DFT results

formula	space group	case	functional	remark	highest Γ-point phonon frequency [cm-1]
FeZrP	P-62m	-	SevenNet-l3i5 (machine-learned potential)	without LO-TO splitting	380
Zn<sub>2</sub>MgCdSe<sub>4</sub>	P-42m	+2.4% (110) biaxial strain	DFT (PBE)	without LO-TO splitting	270